DFT results

HSE06 on r2SCAN geometries gives an O atom (bonded to 1 Ga and 3 Zn; 3.24 Å from the defect) at an O vacancy (charge 0; the missing O was bonded to 2 In and 2 Zn; nearest metals Zn at 1.7 Å, In at 1.9 Å, In at 2.1 Å, Zn at 2.6 Å and Zn at 3.2 Å) in a-InGaZnO4 (cooling rate 270 K/ps) (remark: such values missed their lab check; a learned potential made the glass) a ¹⁷O quadrupole coupling C_Q (eQV_zz/h) of 2.75 MHz.